Simulation summary

| compound | functional | remark | nearest-neighbor Ni distance at the lowest-energy site [angstrom] | elevation above the unadsorbed surface's outermost atom at the energetically lowest site [angstrom] | Bader charge q in the most favorable site [e] | unsigned Hirshfeld spin moment of the adatom in its ground-state adsorption site [μ_B] | ΔE$_{hcp}$-fcc [eV] |
|---|---|---|---|---|---|---|---|
| a single V adatom on Ni(111) | RPBE | functionals disagree on its spin | 2.25 | 1.67 | 0.77 | 2.12 | -0.031 |